LDA run on cation-deficient wurtzite ZnO with 2.08% of cation sites vacant to compensate Ga on 4.17% of cation sites, stress-free, one quasi-random Zn45Ga2O48 cell, single domain (remark: not checked against measurements) finished: C11 = 208 GPa, C12 = 128 GPa, C13 = 114 GPa, C33 = 222 GPa, C44 = 37 GPa
r²SCAN+rVV10 run on polar orthorhombic (Pca21) ZrO2 with Sr on 3.12% of the cation sites and compensating vacancies on 1.56% of the O sites, (111) film at -3% biaxial strain, one quasi-random Zr31SrO63 cell, single domain, axis 1 the long one and 3 along the polarization as counted from fluorite (remark: not checked against measurements) finished: C11 = 413 GPa, C22 = 365 GPa, C33 = 334 GPa, C23 = 113 GPa, C13 = 131 GPa, C12 = 174 GPa
r2SCAN run on Si-alloyed polar Pca2₁ HfO2 with Si on 6.25% of cation sites, (111) film at 0% biaxial strain, one quasi-random Hf30Si2O64 cell, single domain, axis 1 the long one and 3 along the polarization as counted from fluorite (remark: not checked against measurements) finished: C11 = 252 GPa, C22 = 390 GPa, C33 = 374 GPa, C23 = 135 GPa, C13 = 59 GPa, C12 = 112 GPa
HSE06 run on (Ca, Sn)-codoped w-AlN with Ca on 12.5% and Sn on 12.5% of cation sites, stress-free, one quasi-random Al36Ca6Sn6N48 cell, single domain (remark: not checked against measurements) finished: C11 = 311 GPa, C12 = 127 GPa, C13 = 106 GPa, C33 = 286 GPa, C44 = 92 GPa
r²SCAN+rVV10 run on wurtzite GaN with 33.3% La on the cation sublattice, (0001) film at +3% biaxial strain, one quasi-random Ga32La16N48 cell, single domain (remark: not checked against measurements) finished: C11 = 148 GPa, C12 = 82 GPa, C13 = 95 GPa, C33 = 205 GPa, C44 = 46 GPa
r2SCAN run on Pca2₁ ZrO2 with 6.25% Al on cation sites, compensated by vacancies on 1.56% of O sites, (111) film at +1% biaxial strain, one quasi-random Zr30Al2O63 cell, single domain, axis 1 the long one and 3 along the polarization as counted from fluorite (remark: not checked against measurements) finished: C11 = 264 GPa, C22 = 359 GPa, C33 = 379 GPa, C23 = 125 GPa, C13 = 79 GPa, C12 = 97 GPa
PBEsol run on Zn-doped wurtzite AlN with 6.25% cation substitution and compensating N vacancies on 2.08% of N sites, stress-free, one quasi-random Al45Zn3N47 cell, single domain (remark: not checked against measurements) finished: C11 = 347 GPa, C12 = 131 GPa, C13 = 104 GPa, C33 = 323 GPa, C44 = 100 GPa
PBEsol run on Pca2₁ Hf0.5Zr0.5O2 with 3.12% Be on cation sites, compensated by vacancies on 1.56% of O sites, (111) film at -2% biaxial strain, one quasi-random Zr16Hf15BeO63 cell, single domain, axis 1 the long one and 3 along the polarization as counted from fluorite (remark: not checked against measurements) finished: C11 = 391 GPa, C22 = 382 GPa, C33 = 369 GPa, C23 = 135 GPa, C13 = 129 GPa, C12 = 161 GPa
r²SCAN+rVV10 run on (Be, Sn)-codoped w-GaN with Be on 12.5% and Sn on 12.5% of cation sites, stress-free, one quasi-random Ga36Be6Sn6N48 cell, single domain (remark: not checked against measurements) finished: C11 = 343 GPa, C12 = 128 GPa, C13 = 97 GPa, C33 = 364 GPa, C44 = 92 GPa
r2SCAN run on wurtzite AlN with La on 16.7% of the cation sites, (0001) film at -1% biaxial strain, one quasi-random Al40La8N48 cell, single domain (remark: not checked against measurements) finished: C11 = 297 GPa, C12 = 142 GPa, C13 = 106 GPa, C33 = 321 GPa, C44 = 78 GPa
r²SCAN+rVV10 run on wurtzite GaN with Gd on 8.33% of the cation sites, (0001) film at +3% biaxial strain, one quasi-random Ga44Gd4N48 cell, single domain (remark: not checked against measurements) finished: C11 = 276 GPa, C12 = 97 GPa, C13 = 93 GPa, C33 = 293 GPa, C44 = 92 GPa
PBEsol run on (Li, Si)-codoped w-GaN with Li on 8.33% and Si on 16.7% of cation sites, stress-free, one quasi-random Ga36Si8Li4N48 cell, single domain (remark: not checked against measurements) finished: C11 = 325 GPa, C12 = 117 GPa, C13 = 87 GPa, C33 = 362 GPa, C44 = 90 GPa
r2SCAN run on Pca2₁ Hf0.75Zr0.25O2 with 6.25% La on cation sites, compensated by vacancies on 1.56% of O sites, stress-free, one quasi-random Hf23Zr7La2O63 cell, single domain, axis 1 the long one and 3 along the polarization as counted from fluorite (remark: not checked against measurements) finished: C11 = 342 GPa, C22 = 370 GPa, C33 = 373 GPa, C23 = 124 GPa, C13 = 104 GPa, C12 = 132 GPa
r2SCAN run on (Zn, Hf)-codoped w-Al0.67Sc0.33N with Zn on 4.17% and Hf on 4.17% of cation sites, stress-free, one quasi-random Al28Sc16Hf2Zn2N48 cell, single domain (remark: not checked against measurements) finished: C11 = 297 GPa, C12 = 147 GPa, C13 = 132 GPa, C33 = 197 GPa, C44 = 97 GPa
r²SCAN+rVV10 run on wurtzite ZnO with 25% Be on the cation sublattice, (0001) film at +1% biaxial strain, one quasi-random Zn36Be12O48 cell, single domain (remark: not checked against measurements) finished: C11 = 238 GPa, C12 = 126 GPa, C13 = 113 GPa, C33 = 236 GPa, C44 = 54 GPa
PBEsol run on ZrO2:(La,Ta) in the polar Pca2₁ phase, on 6.25% and 6.25% of cation sites respectively, (001) film at -2% biaxial strain, one quasi-random Zr28La2Ta2O64 cell, single domain, axis 1 the long one and 3 along the polarization as counted from fluorite (remark: not checked against measurements) finished: C11 = 403 GPa, C22 = 377 GPa, C33 = 380 GPa, C23 = 149 GPa, C13 = 139 GPa, C12 = 186 GPa